Calculated properties

PtAuGa2 (C2/m) | r2SCAN | width of hyperbolic range 0.10 eV | mean interband ε2 from 800 to 2500 nm 17
YSc₂HfN₄ (P2/m, #10) | r2SCAN | width of hyperbolic range 0.00 eV | mean interband ε2 from 800 to 2500 nm 0.88